First-principles data

## 5-cation-layer unsupported (011) slab of polar Pmn2_1 HfO2, orientation given for a 3.4 × 5.1 × 3.8 Å bulk cell, each surface with 2 NH in place of 2 O per 43 Å²
r2SCAN+rVV10 results
remark: not checked against measurements; it may have no barrier to the lower form; only metastable
mean bond length of N bound to 3 cations (at the polarization's positive face): 2.10 Å
mean Bader charge of N bound to 3 cations (at the polarization's positive face): -1.71 e
mean bond length of NH2 bound to 2 cations (at the polarization's positive face): 2.35 Å
mean Bader charge of NH2 bound to 2 cations (at the polarization's positive face): -0.67 e
mean bond length of O bound to 3 cations (at the polarization's positive face): 2.17 Å
mean Bader charge of O bound to 3 cations (at the polarization's positive face): -1.34 e